| Compound | Space group | Case | Functional | Result |
|---|---|---|---|---|
| Rb2NaInI4 | P2/m, #10 | - | DFT-r2SCAN | density 3.813 g/cm3; mean nearest-neighbour distance 3.451 Å; a-axis length 8.665 Å; cell length b 4.986 Å; cell length c 8.712 Å; β angle of the conventional unit cell 109.2 degrees |
| TaNb6Ag | Pm-3, #200 | - | MACE-MPA-0 (machine-learned potential) | V/N 18.3 Å³/atom |
| BeHgZn2S4 | R3m | +1.5% uniaxial strain along [1-100] | DFT-r2SCAN | E_strained − E_unstrained 1.059 meV per atom; uniaxial tensile stress (negative in compression) 1.148 GPa |
| Zr2Sb | I4/mmm, #139 | - | HSE03 | V/N 22.4 Å³/atom |